DFT results

DFT-PBE predicts that WMo2Si6 [C222] (biaxially strained by -0.75% in the (010) plane) has a calculated band gap Eg of 0.0 eV.
DFT-PBE gives YTaP2Cl2 [R-3m] (at 6 GPa) a unit-cell edge length a of 4.770 angstrom, a unit-cell parameter c of 17.41 angstrom, a mass per unit volume of 5.847 g/cc, an average nearest-neighbor distance of 2.573 angstrom and an avg. NN distance at the Y site (8 neighbors) of 2.809 angstrom.
Stillinger-Weber (force field) predicts that HgZnSSe [P3m1] has a volume of 24 Å^3/atom.
PBE+U gives Ca3CdCrO6 [R-3c] a formation energy per atom of -2.6 eV atom⁻¹.
GW (G0W0 from PBE) predicts that GeO [P4/nmm] has a calculated smallest direct gap of 2.518 eV.
PET-OMAD-S (machine-learned potential) predicts that ZrRuSi [P-62m] (+4.5% shear, axes [1-100] and [11-20]) has an E_strain of 10.01 meV per atom and a stress in shear of 4.586 GPa.
SevenNet-0+D3(BJ) (machine-learned potential) predicts that HfZrGe2O8 [C222] has a formation energy per atom of -2.5 eV atom⁻¹.
DFT (LDA) predicts that ScB5N6 [Cm] has a hole eff. mass (directional harmonic avg.) of 1.950 m₀.
PET-OMat-S+D3(BJ) (machine-learned potential) predicts that ordered In0.5Ga0.5Te [P-6m2] has a lowest q = 0 optical phonon frequency ν_opt (minus sign if imaginary) of 19.36 cm⁻¹.
DFT-r2SCAN gives MgAgAs-type HoAuSn (biaxially strained by +3% in the (001) plane) a magnetic moment per atom of 1.2 Bohr magnetons per atom.
DFT-PBEsol predicts that Li2SbNbO6 [R-3] (remark: without LO-TO splitting) has a highest-frequency Γ mode without LO–TO splitting of 831 cm⁻¹.
GFN1-xTB (tight binding) gives RuNi3Si8 [P4/mmm] (remark: without LO-TO splitting) a highest-frequency Γ mode without LO–TO splitting of 294 cm⁻¹.